r2SCAN run on HfTi4Os (C2/m) finished: lightness (L*) = 78, colour parameter a* = 0.00, b* = -1, C* = 1
r2SCAN run on MgN₂Ni₆Zn (Fm3̄m, cubic) finished: lightness (L*) = 66, colour parameter a* = 12, b* = -7, C* = 14
r2SCAN run on C₂Ga₂TaV₃ (P3m1, trigonal) finished: lightness (L*) = 75, colour parameter a* = -1, b* = -2, C* = 2
r2SCAN run on AuCa₂NPd (P4/mmm, tetragonal) finished: lightness (L*) = 77, colour parameter a* = 3, b* = 11, C* = 11
r2SCAN run on Ge₄La₂Rh₃Sn (P4̄m2, tetragonal) finished: lightness (L*) = 75, colour parameter a* = 1, b* = 2, C* = 2
r2SCAN run on Sr2NiPdN (P4/mmm) finished: lightness (L*) = 76, colour parameter a* = -2, b* = -1, C* = 3
r2SCAN run on Mn2Si (P63/mmc) finished: lightness (L*) = 76, colour parameter a* = 0.00, b* = 3, C* = 3
r2SCAN+rVV10 run on Ag₃AuSb₄Sr₂ (P4̄m2, tetragonal) finished: lightness (L*) = 70, colour parameter a* = -3, b* = -8, C* = 9